Computed values

* IrNi5Zn4 (P4/mmm, no. 123): r²SCAN electronic DOS in a window of about ±0.2 eV centered on the Fermi energy 0.594 states/eV per atom
* Sc6Sb3AsSe2 (C2/m, no. 12), (010) surface plane, 11.8-Å-thick slab: HSE electronic DOS in a window of about ±0.2 eV centered on the Fermi energy 0.399 states/eV per atom
* Fe4Co3 (R-3m, no. 166), (0001) surface plane, 17.0-Å-thick slab: GGA-PBEsol (remark: doubtful) electronic DOS in a window of about ±0.2 eV centered on the Fermi energy 0.667 states/eV per atom, near-E_F spin polarization -45.94 %
* BaLaPd2Sb2 (P-3m1, no. 164), (11-20) surface plane, 9.1-Å-thick slab: GGA-PBEsol (remark: doubtful) electronic DOS in a window of about ±0.2 eV centered on the Fermi energy 0.588 states/eV per atom